Computed values

crystal	symmetry	system	method	remark	result
reaction Mo(acac)* → Mo(CH3C(O)CC(CH3)O)* + H* on Mo(110)	-	acac: acetylacetonate	optB88-vdW//rev-vdW-DF2	this method puts whole depositions too far uphill	ΔE_r (each adsorbed species calculated separately) -0.37 eV
amorphous-phase InGaZnO4	-	24 Zn atoms, defect-free, quenched sample 6	LAK on r²SCAN geometries	such values missed their lab check; a learned potential made the glass	⁶⁷Zn C_Q magnitude averaged over all sites 21.7 MHz; average magnitude of C_Q(⁶⁷Zn) for the 14 Zn atoms bonded to 4 O 23.6 MHz; average magnitude of C_Q(⁶⁷Zn) for the 10 Zn atoms bonded to 5 O 19.1 MHz
the gas-phase reaction Ru(dmbd)(CO)2 + Si(NH2)4 → RuH(NHSi(NH2)3)(dmbd)(CO)2	-	second reactant: a molecular model of an amino group; surface modeled: silicon nitride; dmbd: 2,3-dimethylbutadiene	PW6B95-D3(BJ)//ωB97X-D3(BJ)	not checked against measurements; the pair has a much lower bound form, so the molecule may stay on the site instead; the new group bends back onto the metal, which a surface may not allow; the path may end in a higher isomer of the product	molar reaction enthalpy Δ_rH at T = 298 K 9.5 kJ/mol
two-atom system of uncharged Br and Nb in free space	-	lowest electronic state found, positive if the Nb end is positive	scalar-relativistic r²SCAN	-	dipole moment at a separation of 0.7 Å -3.10 D; dipole moment at a separation of 0.8 Å -3.33 D; dipole moment at a separation of 0.9 Å -3.12 D; dipole moment at a separation of 1 Å -2.09 D; dipole moment at a separation of 1.1 Å -0.90 D; dipole moment at a separation of 1.2 Å -1.36 D
cyclo[C(C(C)(CH3))CHCHC(CH2)CHCH]_ad + O_ad → cyclo[C(C(C)(CH3))CHCHC(CH)CHCH]_ad + OH_ad on the (10-11) surface of Ru	-	-	harmonic transition-state theory on r²SCAN+rVV10//rev-vdW-DF2	the same calculation in rev-vdW-DF2 missed its lab check on barriers	base-10 logarithm of the per-site forward rate constant in s⁻¹ at 200 °C and unit coverages -0.6; base-10 logarithm of the per-site forward rate constant in s⁻¹ at 300 °C and unit coverages 1.8; base-10 logarithm of the per-site forward rate constant in s⁻¹ at 400 °C and unit coverages 3.4; 300 °C reverse rate constant per site at unit coverages, log10(k/s⁻¹) 5.5
gas-phase reaction TeH(OEt) → TeH2 + MeCHO	-	-	ωB97M-V//PBE0-D3(BJ)	not checked against measurements	ΔH(298 K) of reaction 0.0 kJ/mol; reaction Gibbs free energy at 298 K and 1 bar -45 kJ/mol; reaction Gibbs free energy at 500 K and 1 bar -76 kJ/mol; reaction Gibbs free energy at 700 K and 1 bar -107 kJ/mol
methylated amorphous SiO2 with 2.8 Si-CH3/nm² and 1.4 OH/nm² (model of SiOCH)	-	H2 adsorbed on a full inhibitor layer of CF3COOH (bound by CF3COOH + OH* → C2O2F3* + H2O; 0.7 per nm²), 1.45 nm² cell	transition-state theory on r²SCAN+rVV10	this method missed its lab check on layers' densities and losses; one patch of a glass that a learned potential made; the slab may have a lower form	base-10 logarithm of the Arrhenius A factor for non-dissociative desorption in s⁻¹ at 250 °C 12.0; lg(k_des/s⁻¹), molecular desorption, T = 150 °C 12.1; lg(k_des/s⁻¹), molecular desorption, T = 250 °C 12.1; lg(k_des/s⁻¹), molecular desorption, T = 350 °C 12.1; lg(k_des/s⁻¹), molecular desorption, T = 450 °C 12.1
heterostructure of SiO2 on 4H-SiC with (11-20) substrate orientation	-	interstitial C (charge -1; spin moment 1 μB; 4.5 Å into the amorphous SiO2 from the interface; nearest its centre are C at 0.0 Å, O at 1.4 Å and Si at 1.8 Å) in a stack	PBEsol on HSE06 geometries	atoms' shifts narrowly missed their lab check; one small model of the interface	defect-induced initial-state O 1s CLS of a single atom at 1.4 Å from the centre of the defect 0.42 eV; defect-induced initial-state Si 2p binding-energy shift for one atom 1.8 Å from the defect center (lower-valued of 2 site types at that distance) -1.33 eV; initial-state contribution to the defect-induced Si 2p binding-energy shift ΔE_B of an individual atom 1.8 Å from the defect center (algebraically higher of 2 distinct shifts at that distance) -0.88 eV; defect-induced initial-state O 1s CLS of a single atom at 2.5 Å from the centre of the defect -1.17 eV; defect-induced initial-state Si 2p CLS of a single atom at 2.7 Å from the centre of the defect -0.20 eV; defect-induced initial-state O 1s CLS of a single atom at 2.7 Å from the centre of the defect -0.75 eV
Ti	P6_3/mmc, No. 194	in shear on (0001) along [2-1-10], other stresses relaxed	r2SCAN	in r2SCAN the structure is unstable, or nearly so, even before it's strained	relative volume change at 1.4% shear strain 0.0 %; relative volume change at 3.5% shear strain 0.0 %; relative volume change at 7% shear strain -0.1 %; relative volume change at 10.5% shear strain -0.1 %; relative volume change at 14% shear strain -0.2 %; relative volume change at 17.5% shear strain -0.3 %
cubic BN	-	C_B, charge +1, no free-carrier scattering, 1e20 defects/cm³	PBEsol (partly with r²SCAN force constants) + T-matrix and Boltzmann transport	the same calculation in r2SCAN missed its lab check on dopants that give free carriers	average phonon-defect relaxation rate 1/τ at 3 THz, mass mismatch only 0.00021 ns⁻¹; average phonon-defect relaxation rate 1/τ at 4 THz, mass mismatch only 0.00070 ns⁻¹; average phonon-defect relaxation rate 1/τ at 6 THz, mass mismatch only 0.0038 ns⁻¹; average phonon-defect relaxation rate 1/τ at 8 THz, mass mismatch only 0.014 ns⁻¹; average phonon-defect relaxation rate 1/τ at 12 THz, mass mismatch only 0.098 ns⁻¹; average phonon-defect relaxation rate 1/τ at 16 THz, mass mismatch only 0.48 ns⁻¹
RuAl	Pm-3m	free-standing 1.04 nm thick (100) film, 7 atomic layers, both faces Al-terminated, 300 K, current along [011]	PBEsol on rescaled r²SCAN geometries	not checked against measurements	ballistic Landauer conductance per unit width at μ − E_F = -0.2 eV 14.4 G₀/nm; ballistic Landauer conductance per unit width at μ − E_F = -0.1 eV 13.0 G₀/nm; ballistic Landauer conductance per unit width at μ − E_F = +0.1 eV 8.62 G₀/nm; ballistic Landauer conductance per unit width at μ − E_F = +0.2 eV 8.12 G₀/nm
amorphous Si3N4 with 4.3 NH2 and 4.3 NH per nm²	-	tetrakis(dimethylamido)hafnium adsorbed on a full inhibitor layer of pivalic acid (bound by tBuCOOH + NH2* → C5H9O2* + NH3; 3.4 per nm²), less one molecule per cell,, 1.16 nm² cell, gas at 10 Pa	transition-state theory on optB88-vdW//r²SCAN+rVV10	not checked against measurements; one patch of a glass that a learned potential made; the slab has a lower form; with estimated vibrations	log10(θ) at adsorption-desorption equilibrium for the intact molecule, 250 °C, reactions ignored -5.7
hydroxylated (111)-oriented MgO slab with 13.1 bridged OH groups per nm²	-	-	PBEsol ΔSCF on r²SCAN+rVV10 geometries	its calibration, in a metal, may not carry over	interior Mg 2p3/2 BE (depth ≈ 3 Å, vs. E_vac, one-point calibration to experiment) 51.35 eV
gaseous WOCl2	-	name: dichlorooxotungsten	ωB97M-V without VV10//ωB97X-D3(BJ)	a ground state's spin is unsure	μ_tot 0.72 D
bare TiN(100) surface	-	reaction Mo(MeCp)(CO)2(NO) → Mo(MeCp)(CO)2(NO)* (between the inhibitors; Mo(MeCp)(CO)2(NO) = dicarbonyl(methylcyclopentadienyl)(nitrosyl)molybdenum) at a full inhibitor layer of acetylacetone (enol) (bound by Hacac → C5H7O2* + ½ H2; 3.4 per nm²), less one molecule per cell,, 1.78 nm² cell, gas at 10 Pa	transition-state theory on optB88-vdW//r²SCAN+rVV10	not checked against measurements; from a constrained structure, not a true saddle; the top may be a constrained point on the way into the layer; with estimated vibrations	log10 of net reaction events per site per second at 150 °C, disregarding competing reactions -3.4; log10 of net reaction events per site per second at 250 °C, disregarding competing reactions -3.4; log10 of net reaction events per site per second at 350 °C, disregarding competing reactions -4.2
filled skutterudite LaOs4P12	Im-3, No. 204	r2SCAN structure	r²SCAN+SOC	-	mean Fermi velocity v_F 2.39 ×10⁵ m/s